First-principles data

We ran r2SCAN meta-GGA on V2SnC MAX phase and found that its elastic shear modulus is 82 GPa and its E-modulus is 204 GPa. We ran r2SCAN+U on NiPdF6 (R-3) and found that its elastic shear modulus is 35 GPa and its E-modulus is 85 GPa. When Sc2SBr2 (R-3m) is calculated with r2SCAN+D4, the elastic shear modulus is 15 GPa and the E-modulus is 39 GPa. When Li6Sr5 (#65) is calculated with DFT (PBEsol), the elastic shear modulus is 7 GPa and the E-modulus is 18 GPa. When Zr2Fe3Ge (#194) is calculated with r2SCAN meta-GGA, the elastic shear modulus is 91 GPa and the E-modulus is 222 GPa. We ran r2SCAN meta-GGA on Ti2MoCu (#123) and found that its elastic shear modulus is 39 GPa and its E-modulus is 107 GPa. When Bi2Sb2Se3 (R-3m) is calculated with r2SCAN+D4, the elastic shear modulus is 19 GPa and the E-modulus is 49 GPa. When CdZn2Te3 (Cc) is calculated with r2SCAN+rVV10, the elastic shear modulus is 20 GPa and the E-modulus is 54 GPa. When Sr2CdSbP (Cmc21) is calculated with r2SCAN+rVV10, the elastic shear modulus is 26 GPa and the E-modulus is 66 GPa. When CuFeGaO4 (#74) is calculated with r2SCAN+U, the elastic shear modulus is 73 GPa and the E-modulus is 192 GPa. We ran r2SCAN meta-GGA on Ag8Zn2Ga (C2/m) and found that its elastic shear modulus is 26 GPa and its E-modulus is 71 GPa. When ScSe (P63/mmc) is calculated with r2SCAN meta-GGA, the elastic shear modulus is 53 GPa and the E-modulus is 131 GPa. We ran r2SCAN meta-GGA on In4Te3 (tetraindium tritelluride) (#58) and found that its elastic shear modulus is 16 GPa and its E-modulus is 39 GPa. We ran r2SCAN+rVV10 on Mg2ZnS3 (#36) and found that its elastic shear modulus is 24 GPa and its E-modulus is 63 GPa. When Ni3Ge2 (#62) is calculated with r2SCAN meta-GGA, the elastic shear modulus is 73 GPa and the E-modulus is 193 GPa. We ran r2SCAN meta-GGA on YZrNi2P2 (#194) and found that its elastic shear modulus is 87 GPa and its E-modulus is 220 GPa. When LaRu2C2 (#139) is calculated with r2SCAN meta-GGA, the elastic shear modulus is 61 GPa and the E-modulus is 161 GPa. We ran r2SCAN meta-GGA on elpasolite Cs2KInF6 (Fm-3m) and found that its elastic shear modulus is 18 GPa and its E-modulus is 47 GPa. We ran r2SCAN meta-GGA on HfNi2ZnAl4 (#139) and found that its elastic shear modulus is 87 GPa and its E-modulus is 215 GPa. When Fe5Co4Ge (C2/m) is calculated with r2SCAN meta-GGA, the elastic shear modulus is 109 GPa and the E-modulus is 273 GPa. When RbMn2Te4 (P2/m) is calculated with r2SCAN meta-GGA, the elastic shear modulus is 9 GPa and the E-modulus is 23 GPa. When V3TcB4 (#25) is calculated with r2SCAN meta-GGA, the elastic shear modulus is 227 GPa and the E-modulus is 545 GPa. We ran r2SCAN meta-GGA on Hf6IrSb2 (P-62m) and found that its elastic shear modulus is 73 GPa and its E-modulus is 186 GPa. When Sc2SiI2 (#166) is calculated with r2SCAN meta-GGA, the elastic shear modulus is 13 GPa and the E-modulus is 32 GPa.